Within HLE17, NaMgSbCl₆ [#149] is found to have an average electron effective mass of 1.70 m0.

Within DFT-r2SCAN, Li₂HgSiSe₃Te [#1] (ordering with P1 symmetry, 67% of pairs unlike) is found to have a relative energy E_rel (reference: Cm ordering) of -0.810 meV atom⁻¹.

the hafnium nitride Hf₄N [#64] was studied in DFT-r2SCAN, where its DOS near EF (about ±0.2 eV) equals 0.464 states/eV per atom.

Li7Pt2 [P-31m] was studied in DFT-r2SCAN, where its D_calc equals 5.240 g cm⁻³, its mean nearest-neighbor separation equals 2.600 Å, its lattice constant a equals 4.884 Å, its c equals 6.731 Å and its average Pt-site bond length (12 nearest neighbors) equals 2.705 Å.

ordered ZrSSe₀.₅Te₀.₅ [#6] was studied in rVV10, where its heat of formation equals -1.22 eV/atom.

the lead cadmium sulfide PbCdS₂ [#122] was studied in PET-MAD-S 1.6 (machine-learned potential), where its heat of formation equals -0.62 eV/atom.

MgPb3S4 [C2/m] (-1% biaxial strain in the (001) plane) was studied in DFT (LDA), where its average electron effective mass equals 0.24 m0.

Within DFT-PBEsol, SrZnGa2 [Cmcm] is found to have a heat of formation of -0.35 eV/atom.

Within PET-OMat-S (machine-learned potential), ordered W₀.₅Mo₂.₅Al [#115] is found to have a heat of formation of -0.18 eV/atom.

the La-Cu-Ga compound LaCu₂Ga [#166] was studied in PET-OMat-S (machine-learned potential), where its heat of formation equals -0.35 eV/atom.

ordered CdSe₀.₁₂₅S₀.₃₇₅Te₀.₅ [#6] (3 GPa) was studied in DFT-PBEsol (remark: doubtful: the gap is so narrow that the bands may be crossed or inverted), where its calculated VBM–CBM gap equals 0.02 eV.

the Rh-Pt compound RhPt₃ [#221] (ε_biax = +2.4% in the (001) plane) was studied in DFT-PBEsol (remark: without LO-TO splitting), where its ω_max(Γ) equals 205 1/cm.